## Bi on Ru's site in amorphous Ru72B28, mean over sites
PBEsol on r2SCAN geometries results
remark: not checked against measurements; a learned potential made the glass; some hops differ from the host atom's; sites were chosen for an easy hop of the host's atom
dopant–vacancy pair binding energy, adjacent Ru vacancy, positive if attractive: 0.96 eV

## Ru(0001)-(2×2)-O (hcp hollow, 1/4 ML), band of the Ru-C stretch of CH bonded to two C and Ru (mixed with the skeletal bend at CH bonded to two C and Ru; one mode per cell) at the reacting site after the step RuCp2 → Ru(C5H5)* + C5H5*, lateral cell size 1.0 nm²
r2SCAN+rVV10 results
remark: such values missed their lab check in r2SCAN+rVV10; the product may have lower forms
harmonic vibrational frequency: 376 cm⁻¹
harmonic wavenumber with deuterium substituted for hydrogen: 365 cm⁻¹

## cubic ordered In₀.₂₅Al₀.₇₅P (space group P4̄3m), Fe at an interstitial site, alloy with an ordered atomic arrangement
DD-RSH-CAM results
remark: a lower state may be missing; this method missed its lab check
highest stable charge q: 2 e
lowest stable defect charge state: 0.00 e

## diamond cubic Si, substitutional Pt paired with substitutional Sn, charge +1, spin 1/2, about Cs symmetry, nucleus: Si with 4 Si at 2.34 to 2.36 Å, 6.14 Å from the atom with the most spin, mean of 2 alike
DD-PBE0 on HSE06 geometries results
N↑ − N↓ in the atom's Voronoi cell: 0.037 electrons

## one Se atom on free-standing monolayer h-BN with a Stone–Wales defect, the relaxed defect's two sides differ, and one is called the upper, at its deepest site
HSE06-D3(BJ) on r2SCAN+rVV10 geometries results
remark: bonds of the sheet break open; new bonds form within the sheet; a lower site may be missing; the atom heals the defect
computed gap between the highest occupied and lowest unoccupied states at Γ for a sheet supercell of 72 atoms: 3.61 eV

## B–O bond scission via acidic hydrolysis with H₃O⁺(aq) in the B(OH)₂–OSi(OH)₃ cluster model of borosilicate glass, 2 additional explicit water molecules, 1 M etchant, associative mechanism
PBE0-D3(BJ)/SMD//B3LYP-D4 results
remark: this method missed its lab check; in ωB97M-V/SMD it lies below a neighboring minimum, so is no barrier from that side; a structure keeps a stray imaginary mode; probably too high, as the hydronium must stay beside the bond
relative free energy of the second transition structure (H transfer) at 25 °C, with the sum of the isolated reactants set to zero: 59.5 kJ mol⁻¹

## ZrO₂ in the antipolar Pbca structure, dual-substituted on the cation sublattice with 6.25% La and 3.12% Mo, unstressed, disorder represented by a single Zr₂₉La₂MoO₆₄ quasirandom cell
LDA results
remark: not checked against measurements
pseudocubic lattice parameter, shortest axis: 5.025 angstrom
median of the three pseudocubic lattice parameters: 5.063 angstrom
long-axis lattice parameter of the pseudocubic cell: 5.229 angstrom

## bond-breaking step CH₃OH* → CH₃O* + hydrogen adatom on molybdenum (321) with a preadsorbed N(CH₃)₂ density of 3.6 nm⁻², simulation cell of 1.11 nm² in the surface plane
harmonic transition-state theory on optB88-vdW//rev-vdW-DF2 results
remark: the same calculation in rev-vdW-DF2 missed its lab check on clean surfaces' barriers; any barrier to entering the layer is left out
log10 of the reactive uptake coefficient at 300 °C, excluding site blocking by the layer: -1.8